Simulation summary

| Crystal | Space group | Theory | Result |
|---|---|---|---|
| Ra2CrNbO6 | Fm-3m | r²SCAN+U | magnetic moment 0.00 μB/atom |
| SrGeAs<sub>2</sub> | #122 | r²SCAN+rVV10 | formation energy -0.67 eV/atom |